formula & case & method & remark & local moment on the Mn atom (charge +3, in its PAW sphere) [μB] & local moment on the Mn atom (charge +2, in its PAW sphere) [μB] & local moment on the Mn atom (charge +1, in its PAW sphere) [μB] & local moment on the Mn atom (charge 0, in its PAW sphere) [μB] \\
\hline
normal spinel MgAl$_{2}$O$_{4}$ & interstitial Mn & DFT (r2SCAN) & a lower state may be missing & 3.68 & 4.43 & 3.66 & 2.93 \\